Computed values

Calculations on an Al vacancy adjacent to Hf on the Al site (VAl–HfAl) in corundum (Al2O3) (charge +2, spin 2, about C1 symmetry, nucleus: O with 4 Al at 1.89 to 2.04 Å, 5.11 Å from the atom with the most spin) with DD-PBE0 on HSE06 geometries (remark: the ground state is unsure) yield an isotropic ¹⁷O hyperfine constant A_iso of -9.98 MHz, a ¹⁷O dipolar hyperfine coupling T (A∥ = a_iso + 2T) of -9.09 MHz, a C_Q(¹⁷O) of -1.79 MHz and a spin density integrated over the atom's Voronoi cell of 0.208 electrons.
With HSE06, we obtain for B on Si's site near the interface of pseudomorphic Si0.75Ge0.25 on Si(001) (2.1 Å into the Si0.75Ge0.25 from interface 1, at a site bonded to 4 Si) (remark: one site in one model) a net spin magnetic moment in charge state -1 of 0.00 μ_B, a length of the shortest bond formed by the B atom, with Si, charge state -1 of 2.075 Å and an atomic charge of B in the intrinsic atomic orbital basis, charge state -1 of -0.79 e.
With r²SCAN, we obtain for a Zn atom (bonded to 4 O; 3.78 Å from the defect) at an O vacancy holding two H (charge 0; as two H on metals; the missing O was bonded to 1 In and 3 Zn; nearest metals Zn at 1.9 Å, Zn at 2.0 Å, In at 2.1 Å, Zn at 2.7 Å and Zn at 2.9 Å) in non-crystalline In-Zn oxide of metal composition In:Zn = 1:2 (remark: such values missed their lab check; a learned potential made the glass) a ⁶⁷Zn quadrupole coupling constant (C_Q) of 21.7 MHz and an electric field gradient asymmetry parameter of 0.49.
Calculations on the NH3-promoted aqueous hydrolysis of Si(OH)3-H at the Si-H bond (3 further explicit waters, etchant at 1 mol/L, associative path) with PBE0-D3(BJ)/SMD//B3LYP-D4 (remark: this method missed its lab check) yield a ΔG(separated reactants → product complex) at 25 °C of -57.2 kJ/mol.
Calculations on the reaction Si-O + HBr → Si-Br + H-O of one molecule with one Si-O bond in amorphous silicon oxycarbide with 9% C and no H (modelled as Si42C10O64) (at one 1.63 Å bond picked as typical, with the attacked Si bonded to 4 O, and the leaving O to 2 Si at an angle of 134° to the bond) with transition-state theory on r2SCAN+rVV10 (remark: not checked against measurements; the glass is a bond-switching model; the attacked bond doesn't fully break; no tunnelling or back reaction) yield a lg A at 900 °C (prefactor A in s⁻¹, incl. ZPVE contribution) of 11.4.
Calculations on C on the N site adjacent to C on the B site (CN–CB) in h-BN in No. 194 (at the measured lattice, charge +1, spin 1/2, about C2v symmetry, nucleus: N with 1 C at 1.36 Å and 2 B at 1.48 to 1.51 Å, 2.41 Å from the atom with the most spin, mean of 2 alike) with r2SCAN on HSE06 geometries yield a ¹⁴N quadrupole coupling constant e²qQ/h of 1.75 MHz and a spin density integrated over the atom's Voronoi cell of 0.069 electrons.
Calculations on a C atom (in C5CrO5; bonded to O and Cr; one of 5 alike) of the adsorbed product of the step Cr(CO)6 → Cr(CO)5* + CO on β-Si3N4(0001) with 6.0 NH2 and 6.0 NH per nm² (coverage 0.67 per nm²) with r2SCAN on r2SCAN+rVV10 geometries (remark: the product may have lower forms) yield an initial-state Bader charge of C (no core hole) of 0.89 e and a range of initial-state C 1s core-level shifts among like atoms (max − min) of 0.44 eV.
Calculations on interstitial H near the interface of HfO2 on Ga-terminated GaAs(001) (0.7 Å into the amorphous HfO2 from interface 2, the lower cation-terminated (001) face of GaAs against HfO2, bonded to 1 O at charge +1, bonded to 1 O at charge -1) with r²SCAN (remark: one site in one model; shallow levels aren't counted) yield a charge state stable throughout the band gap of GaAs of 1 e.
Calculations on an N atom (bonded to 2 C and Zr) of intact adsorbed Zr(NEtMe)4 on bare Mo(110) slab (coverage 0.65 per nm²) with r2SCAN on r2SCAN+rVV10 geometries yield an initial-state Bader charge of N (no core hole) of -1.29 e.
With r2SCAN on HSE06 geometries, we obtain for Al on Hf's site next to Si on Hf's site in monoclinic HfO2 in P21/c (charge 0, spin 1/2, about C1 symmetry, nucleus: O with 4 Hf at 2.14 to 2.32 Å, 2.49 Å from the atom with the most spin) (remark: a lower, rearranged state exists) a C_Q(¹⁷O) of -0.85 MHz and a spin density integrated over the atom's Voronoi cell of 0.047 electrons.
Calculations on an interstitial K atom (K(i)) in B4C in No. 8 with r²SCAN (remark: a lower state may be missing) yield an unpaired electron count at charge +1 of 0.0, an unpaired electron count at charge 0 of 1 and a local magnetic moment on the K atom in charge state 0, within its PAW sphere of -0.01 μ_B.
With ωB97X-D3(BJ), we obtain for the gas-phase reaction HfCpCl3 + Si(OH)3(Si(OH)3) → Hf(Si(OH)3)Cl3 + Si(OH)3(cyclo[CHCHCHCHCH]) (second reactant: a molecular model of an oxygen vacancy, which is an Si-Si bond; surface modeled: silica) a new Hf–Si bond length in the first product of 2.63 Å, a Mayer bond order of the first product's new hafnium–silicon bond of 0.88 and a partial atomic charge (Hirshfeld) on Hf in product 1 of 0.56 e.
Calculations on Sc on Ga's site in alpha-Ga2O3 in R-3c with HSE06 (remark: a further charge may be stable) yield a stable dopant charge state q (the only one) of 0.00 e.
With finite-field PBEsol, we obtain for those unreacted Si-H bonds that were held in place (2 per cell) around the step O-H* + O-MoO2Cl* → (O)2MoO2* + HCl (earlier: MoO2Cl2 binds at O-H and loses Cl as HCl) on OH/H-terminated Si(100)-(2×1) (one of each per dimer, all OH on the same side of the dimer row) (1.2 nm² cell) (remark: not checked against measurements; another conformer than in r2SCAN+rVV10; the product may have lower forms; each bond is taken as a local mode) a total IR absorption intensity of these bonds' stretches in the step's product state (E-field along the surface normal) of 16 km/mol.
With optB86b-vdW on r2SCAN geometries, we obtain for zinc impurity atoms dissolved in Pd2Si in No. 189 (rich limits set by the pure elements or spontaneous vacancies, ignoring other compounds) (remark: the same calculation in r2SCAN missed its lab check) an equilibrium E_a for Pd-vacancy-assisted diffusion from the ground-state site, Pd-rich of 4.94 eV and an equilibrium activation energy for diffusion by the Pd vacancy mechanism, relative to its most stable site (Si-rich limit) of 1.67 eV.
With r2SCAN with semicore states, we obtain for an O atom (bonded to 4 In at 2.10 to 2.21 Å) in a-In–Ga–Zn–O with cation ratio In:Ga:Zn = 10:1:1 (defect-free, quenched sample 5) (remark: such values missed their lab check; a learned potential made the glass; the sign means little, as η is near 1) a ¹⁷O QCC (C_Q) of -2.21 MHz.
Calculations on the third intermediate in the aqueous cleavage of the Si-N bond of Si(NH2)2(OH)-N(SiH3)2 (a cluster model of silicon nitride) by H3PO4 with H3O⁺ (3 further explicit waters, etchant at 1 mol/L, its parts already together, associative path; at this point: adduct) with B3LYP-D4/C-PCM yield a Si–N distance to the leaving group of 1.807 Å.
Calculations on an erbium-on-germanium substitution in zinc blende GeSi (chemically ordered cell, net defect charge +1, Er relaxes away from the substitutional site) with r²SCAN (remark: sensitive to a small gap between the defect's levels) yield an on-site spring constant k_min of erbium in the most compliant direction of 4.7 eV/Å², an Er self-force constant in the principal direction of intermediate stiffness of 7.3 eV/Å² and a largest eigenvalue of the on-site force-constant matrix of Er of 14.3 eV/Å².
Calculations on the etch step (*O)3SiF + HF(g) + NH3(g) → (*O)2SiF2 + *OH + NH3(g) (HF breaking the Si-O back bond, with NH3 as the proton's relay) on amorphous SiO2 terminated with free OH groups at 1.4 per nm² (at the Si that starts bonded to F at 1.58, O at 1.63, O at 1.63 and O at 1.65 Å, whose 1.65 Å bond breaks, 1.45 nm² cell) with HSE06-D3(BJ)//r2SCAN+rVV10 with a ωB97M-V cluster correction (remark: r2SCAN+rVV10 missed its lab check on barriers; a barrierless path may exist; a higher saddle may lie on the way; one patch of a glass that a learned potential made; one site of one small amorphous model; the saddle covers only a later part of the step; the saddle covers only part of the step; the surface is metastable, as it has a lower form) yield a reverse barrier from the adsorbed products of 1.27 eV.
With r2SCAN+rVV10, we obtain for the etch step *SnF + HF(g) → *SnF-F + H (on 1 O) (HF splitting its H-F bond; once the site has reacted with 1 HF) on bare (110) surface of rutile SnO2 (1.29 nm² cell) (remark: sensitive to the slab's thickness) a Δμ_⊥ per cell (initial surface → adsorbed products, outward positive) of 0.04 e Å.
With PBEsol on r2SCAN geometries, we obtain for an interstitial Rh atom (Rh(i)) in TaC in No. 225 (remark: not checked against measurements) a dissolution energy of Rh, referenced to bulk Rh of 8.36 eV.
Calculations on a bilayer of HfSSe (S-Hf-Se from the bottom) on HfS2 in AbC AbC stacking (sites lettered from the bottom, anions in capitals, strained to a common lattice) with rev-vdW-DF2 with spin-orbit coupling (remark: not checked against measurements) yield a theoretical VBM–CBM gap of 0.37 eV.
With HSE06, we obtain for interstitial H in amorphous In-W-O with an In/W atomic ratio of 5/1 (165-atom sample no. 6, Fermi level at the conduction band minimum, against ½H2) (remark: a learned potential made the glass; not checked against measurements; includes a lasting rearrangement of the glass) a formation energy E_f at the most favorable site for OH with two neighboring trapped electrons at charge -1 of -0.24 eV.
With optB88-vdW on rev-vdW-DF2 geometries, we obtain for an ordered monolayer of the sulfonic acid C6H6O3S (R-SO3H → RSO3* + ½ H2, R = phenyl) on bare Rh(111) (4.02 molecules per nm², 2 per cell) (remark: not checked against measurements) a reaction energy per molecule relative to the uncoated surface and gas-phase molecules (negative = favorable) of -1.71 eV.